DFT results

rev-vdW-DF2 run on ring-opening reaction of cyclo[CH(O)CHCHCHCHCH]* to adsorbed CHCHCHCHCHCHO over Rh(100) (remark: not checked against measurements) finished: reaction energy (each species adsorbed separately) = -0.31 eV
r2SCAN+rVV10//rev-vdW-DF2 run on surface reaction CHCHCHCC_ads → CHCHCC_ads + CH_ads on Ni2Al3(10-11), Al termination (remark: not checked against measurements) finished: reaction energy (each species adsorbed separately) = -0.68 eV
rev-vdW-DF2 run on CH2CH(a) → CH2C(a) + H(a) on the Ir(100) facet (remark: not checked against measurements) finished: reaction energy (each species adsorbed separately) = -0.22 eV
rev-vdW-DF2 run on N(CH3)2* → CH3NCH2* + H* on Si-terminated NbSi2(10-12) with 13.7 Si/nm² preadsorbed, slab cell with a surface area of 1.53 nm² (remark: not checked against measurements; the surface itself rearranges; the layer rearranges into a higher form than its reference, and a lower one may exist; the layer rearranges into a lower form than its reference; the layer has a lower arrangement that the search missed) finished: reaction energy (each species adsorbed separately) = -0.08 eV